First-principles data

* tetragonal HfZr₂Cu(110) (P4/mmm), d_slab = 4.4 Å: PBEsol D(E) averaged from about 0.2 eV below to about 0.2 eV above EF 1.116 states/eV per atom